Simulation summary

When the monoclinic In$_{2}$Ni$_{3}$Sb$_{2}$(010) surface (Cm) (10.2 Å film) is calculated with DFT (LDA), the electronic DOS in a window of about ±0.2 eV centered on the Fermi energy is 0.601 states/eV per atom. We ran rev-vdW-DF2 on the (110) surface of W (Im-3m) (6.7 Å film) and found that its electronic DOS in a window of about ±0.2 eV centered on the Fermi energy is 0.893 states/eV per atom. We ran DFT-PBEsol on hexagonal Ni$_{2}$CaSi (P6$_{3}$/mmc) and found that its electronic DOS in a window of about ±0.2 eV centered on the Fermi energy is 0.557 states/eV per atom. When tetragonal Ta$_{2}$Zr (I4/mmm) is calculated with DFT (LDA), the electronic DOS in a window of about ±0.2 eV centered on the Fermi energy is 1.303 states/eV per atom and the mean magnitude of the group velocity on the Fermi surface is 3.638 10⁵ m/s. When the rhombohedral Al$_{3}$Ag(010) surface (R$\bar{3}$m) (5.8 Å film) is calculated with vdW-DF-C09, the electronic DOS in a window of about ±0.2 eV centered on the Fermi energy is 0.392 states/eV per atom. When the tetragonal TiGeSb(100) surface (P4/nmm) (9.2 Å film) is calculated with DFT-PBEsol, the electronic DOS in a window of about ±0.2 eV centered on the Fermi energy is 0.731 states/eV per atom. When the tetragonal Ni$_{2}$HfSi$_{2}$(100) surface (I4/mmm) (3.7 Å film) is calculated with DFT-PBEsol, the electronic DOS in a window of about ±0.2 eV centered on the Fermi energy is 0.602 states/eV per atom. When the 4H-Cu(0001) surface (14.5 Å film) is calculated with DFT-PBEsol, the electronic DOS in a window of about ±0.2 eV centered on the Fermi energy is 0.333 states/eV per atom. When orthorhombic NiPtSi$_{2}$ (Pmn2$_{1}$) is calculated with DFT-PBE, the electronic DOS in a window of about ±0.2 eV centered on the Fermi energy is 0.300 states/eV per atom. We ran rev-vdW-DF2 on rhombohedral ScSbSeTe$_{2}$ (R3m) (remark: doubtful) and found that its electronic DOS in a window of about ±0.2 eV centered on the Fermi energy is 0.017 states/eV per atom. When the alpha-NiS(10$\bar{1}$0) surface (6.0 Å film) is calculated with DFT-PBE (remark: doubtful), the electronic DOS in a window of about ±0.2 eV centered on the Fermi energy is 0.606 states/eV per atom. When an isolated sheet of tetragonal MoBiN$_{3}$ (P4mm) (2 layers) is calculated with rev-vdW-DF2, the electronic DOS in a window of about ±0.2 eV centered on the Fermi energy is 0.419 states/eV per atom. When the orthorhombic PtCoW$_{2}$P$_{2}$(100) surface (Pmn2$_{1}$) (7.9 Å film) is calculated with DFT-PBEsol, the electronic DOS in a window of about ±0.2 eV centered on the Fermi energy is 0.787 states/eV per atom. When the Heusler SnMnNi$_{2}$(110) surface (Fm$\bar{3}$m) (8.6 Å film) is calculated with RPBE, the electronic DOS in a window of about ±0.2 eV centered on the Fermi energy is 0.643 states/eV per atom, the spin polarization near the Fermi level is -29.23 % and the largest local spin magnetic moment μ$_{spin}$ is 4.117 Bohr magnetons. We ran LDA (VWN) on the monoclinic Ga$_{4}$Ni$_{3}$(110) surface (C2/m) (10.9 Å film) and found that its electronic DOS in a window of about ±0.2 eV centered on the Fermi energy is 0.511 states/eV per atom. When the L10 GaTi(110) surface (P4/mmm) (9.8 Å film) is calculated with DFT-PBEsol, the electronic DOS in a window of about ±0.2 eV centered on the Fermi energy is 0.817 states/eV per atom.